First-principles data

Formula  Case  Theory  Mo-Cl distance (bond that the reaction breaks) [Å]  Mo-Cl Mayer bond order (bond that the reaction breaks)  B-H distance (bond that the reaction breaks) [Å]  B-H Mayer bond order (bond that the reaction breaks)  Mo-H distance (bond that the reaction forms) [Å]  Mo-H Mayer bond order (bond that the reaction forms)
reactant adduct in the vapor-phase ligand-exchange step MoHCl3 + BH3 → MoH2Cl2 + BH2Cl  spin triplet  ωB97X-D3(BJ)  2.23  1.14  1.28  0.64  1.92  0.30